First-principles data

Task: estimate the optB88-vdW//rev-vdW-DF2 result for bond cleavage in TaNF$_4$* yielding TaNF$_3$* + F* on ε-TaN(10$\bar{1}$1) terminated by N atoms (remark: this method puts whole depositions too far uphill).
Answer: reaction energy for separately adsorbed reactants and products -1.05 eV

Q: What does optB88-vdW//rev-vdW-DF2 give for cleavage of iodine from surface-bound SiH$_3$I, with SiH$_3$ and I both staying adsorbed, on Mo$_3$Si(110) terminated by silicon (remark: not checked against measurements)?
A: The reaction energy for separately adsorbed reactants and products is -0.20 eV.

Q: What does r2SCAN+rVV10//rev-vdW-DF2 give for *Mo(PF$_3$)$_6$ → *Mo(PF$_3$)$_5$ + *PF$_3$ on the Si-terminated (112) facet of tetragonal-phase MoSi$_2$ (remark: this method puts whole depositions too far uphill)?
A: The reaction energy for separately adsorbed reactants and products is -0.14 eV.

Task: estimate the optB88-vdW//rev-vdW-DF2 result for the reaction SiH4* → SiH3* + H* on Si-terminated NbSi2(10-12) (remark: not checked against measurements).
Answer: reaction energy for separately adsorbed reactants and products -0.59 eV

Task: estimate the rev-vdW-DF2//r2SCAN+rVV10 result for the reaction [C5H7O2]* + Ru(chd)(CO)3 → [C5H7O2]Ru(chd)(CO)2* + CO (Ru(chd)(CO)3 = tricarbonyl(1,3-cyclohexadiene)ruthenium) at a full inhibitor layer of acetylacetone (enol) (bound by Hacac + NH2* → C5H7O2* + NH3; 3.4 per nm²), less one molecule per cell, on a-Si$_3$N$_4$ slab terminated by NH$_2$ (4.3 nm⁻²) and NH (4.3 nm⁻²) (1.16 nm² supercell) (remark: not checked against measurements; its edge-sharing tetrahedra may be unusually reactive; one patch of a glass that a learned potential made; the slab has a lower form).
Answer: ΔE$_{rxn}$ (separated reactants → adsorbed products) 0.87 eV

Q: What does rev-vdW-DF2 give for cleavage of hydrogen from surface-bound NH$_3$, with NH$_2$ and H both staying adsorbed, on Al$_3$Ta(110) terminated by aluminum (remark: not checked against measurements)?
A: The reaction energy for separately adsorbed reactants and products is -0.28 eV.

Task: estimate the r2SCAN+rVV10//rev-vdW-DF2 result for the loss of H from cyclo[CH$_2$CH$_2$CHCHCH](a) to yield CpH(a) + H(a) on TaSi$_2$ (Si-terminated (10$\bar{1}$2) surface) (remark: not checked against measurements).
Answer: reaction energy for separately adsorbed reactants and products 0.22 eV

Q: What does rev-vdW-DF2//r2SCAN+rVV10 give for the reaction H* + H* → H2(g) (recombinative desorption) at the two atoms of one dimer (Si-H and C-H) on (001)-(2×1) surface of Si, clean away from the reaction site (2.36 nm² surface cell) (remark: not checked against measurements)?
A: The reaction energy to the separated products is 1.97 eV, the reaction energy to the adsorbed products, before desorption is 1.93 eV and the product desorption energy is 0.05 eV.

Task: estimate the rev-vdW-DF2 result for SiCl$_3$CH$_3$* dissociation to SiCl$_2$CH$_3$* + Cl* at the (110) surface of tungsten (remark: not checked against measurements).
Answer: reaction energy for separately adsorbed reactants and products -2.43 eV

Q: What does rev-vdW-DF2 give for COH* dissociation into OH* and C* on Mo(111) (remark: not checked against measurements)?
A: The reaction energy for separately adsorbed reactants and products is -1.20 eV.

Task: estimate the optB88-vdW//r2SCAN+rVV10 result for the reaction HfCp(NMe2)3 → Hf(C5H5)(NMe2)2* + NMe2* (HfCp(NMe2)3 = (cyclopentadienyl)tris(dimethylamido)hafnium) at a full inhibitor layer of pyrrole (bound by pyrrole → C4H4N* + ½ H2; 4.0 per nm²) on bare Cu(111) slab (1.48 nm² supercell) (remark: not checked against measurements; a product has no bond to the surface, and might desorb; the inhibitors move aside, over an unknown barrier).
Answer: ΔE$_{rxn}$ (separated reactants → adsorbed products) -1.04 eV

Task: estimate the rev-vdW-DF2 result for the reaction AlCpI2* → AlCpI* + I* on Al-terminated θ-CuAl2(001) (remark: this method puts whole depositions too far uphill; an adsorbate has partly split).
Answer: reaction energy for separately adsorbed reactants and products 0.13 eV

Task: estimate the r2SCAN+rVV10//rev-vdW-DF2 result for the reaction Ru(Me-amd)(CO)* → Ru(CO)* + Me-amd* on Ru(0001) (Me-amd: N,N'-dimethylacetamidinate) (remark: this method puts whole depositions too far uphill).
Answer: reaction energy for separately adsorbed reactants and products 0.22 eV

Task: estimate the RPBE//rev-vdW-DF2 result for the elementary step O$_3$* → O$_2$* + O* on Cl-covered Rh(111) with 6.0 preadsorbed Cl atoms per nm² (surface cell area 1.01 nm²) (remark: not checked against measurements; an adsorbed state may be short-lived; it may split as it lands).
Answer: reaction energy for separately adsorbed reactants and products -1.99 eV

Task: estimate the HSE06-D3(BJ)//r2SCAN+rVV10 result for the reaction aniline → NHPh* + H* (by N-H scission) on (0001)-oriented wurtzite ZnO with a hydroxyl-terminated surface carrying 5.6 bridged OH groups/nm² (1.08 nm² supercell) (remark: not checked against measurements; the polar slab has an unscreened field).
Answer: ΔE$_{rxn}$ (separated reactants → adsorbed products) -1.37 eV

Task: estimate the rev-vdW-DF2 result for the reaction Al(Me-amd)(CH3)* → Al(Me-amd)* + CH3* on Al/Rh-terminated RhAl(110) (Me-amd: N,N'-dimethylacetamidinate) (remark: this method puts whole depositions too far uphill).
Answer: reaction energy for separately adsorbed reactants and products 0.07 eV

Q: What does rev-vdW-DF2 give for the dissociation of adsorbed CCN into adsorbed C2 and N on the Al/Ir-terminated IrAl(110) surface (remark: not checked against measurements)?
A: The reaction energy for separately adsorbed reactants and products is -0.16 eV.

Task: estimate the r2SCAN+rVV10//rev-vdW-DF2 result for cyclo[C(CH$_2$CH$_3$)(SiI$_2$)CHCHCHCH]* dissociation to (EtCp)* and SiI$_2$* over Ru/Si-terminated RuSi(110) in the CsCl structure (remark: not checked against measurements).
Answer: reaction energy for separately adsorbed reactants and products 0.31 eV

Q: What does optB88-vdW//rev-vdW-DF2 give for the reaction cyclo[C(CH2CH3)CH2CH2CHCH]* → EtCpH* + H* on Ni/Si-terminated NiSi(010) (axes b < a < c) (EtCpH: 1-ethylcyclopentadiene) (remark: not checked against measurements)?
A: The reaction energy for separately adsorbed reactants and products is -0.46 eV.

Q: What does RPBE//rev-vdW-DF2 give for cleavage of hydrogen from surface-bound SiHI$_3$, with SiI$_3$ and H both staying adsorbed, on NiSi$_2$(111) terminated by silicon (remark: not checked against measurements)?
A: The reaction energy for separately adsorbed reactants and products is -0.87 eV.

Q: What does optB88-vdW//rev-vdW-DF2 give for the reaction TiCpCl2* → TiCl2* + (Cp)* on Si-terminated C49-TiSi2(021) (axes a < c < b) (remark: this method puts whole depositions too far uphill; the surface itself rearranges)?
A: The reaction energy for separately adsorbed reactants and products is 1.34 eV.

Q: What does RPBE//rev-vdW-DF2 give for the reaction Co(CH3NC(CH3)NCH2)(Me-amd)* → Co(Me-amd)* + CH3NC(CH3)NCH2* on Co(0001) (Me-amd: N,N'-dimethylacetamidinate) (remark: this method puts whole depositions too far uphill)?
A: The reaction energy for separately adsorbed reactants and products is -0.83 eV.

Task: estimate the optB88-vdW//rev-vdW-DF2 result for the H-elimination step cyclo[C(C)CHCHCHCH]* → cyclo[C(C)CCHCHCH]* + H* on an Ir(111) slab (remark: not checked against measurements).
Answer: reaction energy for separately adsorbed reactants and products 0.28 eV

Task: estimate the rev-vdW-DF2//r2SCAN+rVV10 result for the reaction O-H* + HfCp(OMe)3 → O-Hf(OMe)3* + CpH (HfCp(OMe)3 = (cyclopentadienyl)trimethoxohafnium) on Cu$_2$O(100) model of the Cu native oxide, with 5.6 bridging OH sites per nm² (1.43 nm² supercell) (remark: not checked against measurements).
Answer: ΔE$_{rxn}$ (separated reactants → adsorbed products) -0.97 eV, overall reaction energy, separated reactants to separated products -0.64 eV and by-product desorption energy 0.34 eV